DFT results

Within PBEsol0, a Sb atom occupying a Zr lattice site in vacancy-ordered double perovskite Cs2ZrI6 (1 out of 4) is found to have a calculated widest gap near the Fermi level of 1.801 eV, a net spin moment of the cell of 1 μB and a largest spin moment on one atom of 0.125 μB.

A neutral Co vacancy in MgCoO2 [Pmn21] (32-atom cell) was studied in r²SCAN (remark: not the ground state), where its net spin moment of the cell equals 23 μB and its largest spin moment on one atom equals 2.576 μB.

Within GGA-PBE, Cu3Sn (0001) [P63/mmc, No. 194] (8.5 Å slab) (remark: doubtful: it includes the strain energy of another functional's geometry) is found to have a surface energy of 0.74 J/m2.

A Pt atom occupying a Cu lattice site in L21 LaCu2In (1 out of 16) was studied in r²SCAN, where its lattice constant a equals 6.866 Å, its mean distance from the doped site to its 8 nearest neighbours equals 2.985 Å and its change in volume per atom equals 0.565 %.